{"formula": "gas-phase reaction MoF2Cl3 → MoF2Cl2 + Cl", "xc": "PBE0-D3(BJ)", "initial-state Mo-Cl bond length for the ligand that is lost [Å]": 2.288, "cumulative Wiberg-Mayer bond order of the leaving ligand to the remaining fragment": 0.87, "relaxed force constant of the breaking bond [N/m]": 229, "Bader charge of the leaving ligand in the reactant [e]": -0.47, "unrelaxed electronic dissociation energy [kJ/mol]": 291}
{"formula": "gas-phase reaction MoCl → Mo + Cl", "xc": "PBE0-D3(BJ)", "initial-state Mo-Cl bond length for the ligand that is lost [Å]": 2.288, "cumulative Wiberg-Mayer bond order of the leaving ligand to the remaining fragment": 0.92, "relaxed force constant of the breaking bond [N/m]": 212, "Bader charge of the leaving ligand in the reactant [e]": -0.62, "unrelaxed electronic dissociation energy [kJ/mol]": 369}
{"formula": "gas-phase reaction MoCl2 → MoCl + Cl", "xc": "PBE0-D3(BJ)", "initial-state Mo-Cl bond length for the ligand that is lost [Å]": 2.263, "cumulative Wiberg-Mayer bond order of the leaving ligand to the remaining fragment": 0.94, "relaxed force constant of the breaking bond [N/m]": 241, "Bader charge of the leaving ligand in the reactant [e]": -0.58, "unrelaxed electronic dissociation energy [kJ/mol]": 385}
{"formula": "gas-phase reaction MoCl3(OiPr)2 → MoCl2(OiPr)2 + Cl", "xc": "PBE0-D3(BJ)", "initial-state Mo-Cl bond length for the ligand that is lost [Å]": 2.376, "cumulative Wiberg-Mayer bond order of the leaving ligand to the remaining fragment": 0.66, "relaxed force constant of the breaking bond [N/m]": 153, "Bader charge of the leaving ligand in the reactant [e]": -0.58, "unrelaxed electronic dissociation energy [kJ/mol]": 376}